{"compound": "MoRu3", "space_group": "P-6m2", "system": "dilute Sn dopant", "method": "DFT (r2SCAN)", "heat of solution of Sn [eV]": 0.17, "heat of solution of Sn at saturation [eV]": 0.39, "change of volume by one atom of Sn [Å³]": 5.9}
{"compound": "BaSr2O3", "space_group": "P-3m1", "method": "HSE06 with spin-orbit coupling", "linear coefficient of the conduction edge's spin splitting in HSE06 [eV Å]": 0.00, "share of Rashba's pattern in the conduction edge's spins in HSE06 [%]": 0.00, "valley splitting of the valence edge in HSE06 [meV]": 0.000, "excess of the least direct gap over the band gap with spin-orbit coupling in HSE06 [eV]": 0.00}
{"compound": "2H-silicon carbide", "system": "Ne interstitial (Ne(i))", "method": "the study of a defect (r²SCAN, against HSE06's band edges)", "defect's formation energy in mid-gap, under the growth that favours it [eV]": 6.40, "interstitial's formation energy in mid-gap, from its element [eV]": 6.40}
{"compound": "weberite-type La3TaO7", "space_group": "Cmcm", "method": "r²SCAN+rVV10", "bulk modulus [GPa]": 133}